Calculated properties

Formula	Space group	Case	Method	Phonon frequency below which 50% of the heat is carried for a grain size of 100 nm [cm^-1]	Phonon frequency below which 90% of the heat is carried for a grain size of 100 nm [cm^-1]
cubic RuSeS	P2_13	T = 600 K	DFT (r2SCAN)	100	170
defect chalcopyrite zinc gallium telluride	-	T = 300 K	r2SCAN+rVV10	41	75
hexagonal MgAs2O6	P6_3/mcm	T = 600 K	DFT (r2SCAN)	128	405
orthorhombic LiMgPO4 (lithium magnesium phosphate)	Pnma	T = 300 K	DFT (r2SCAN)	115	251